Simulation summary

rhombohedral LaAg$_3$S$_3$ [R$\bar{3}$]
functional: r2SCAN
strongest infrared line: 174 cm-1
strongest infrared line's intensity: 915 km/mol
total infrared intensity: 2375 km/mol
highest polar longitudinal frequency: 289 cm-1

spinel CuIn$_5$S$_8$
functional: r2SCAN
strongest infrared line: 212 cm-1
strongest infrared line's intensity: 4044 km/mol
total infrared intensity: 5347 km/mol
highest polar longitudinal frequency: 327 cm-1

La2SeS2 [Immm]
functional: r²SCAN+rVV10 and r²SCAN
strongest infrared line: 225 cm-1
strongest infrared line's intensity: 963 km/mol
total infrared intensity: 2360 km/mol
highest polar longitudinal frequency: 331 cm-1

Ba3InS4Cl [I4/mcm]
functional: r²SCAN+rVV10 and r²SCAN
strongest infrared line: 341 cm-1
strongest infrared line's intensity: 576 km/mol
total infrared intensity: 2892 km/mol
highest polar longitudinal frequency: 379 cm-1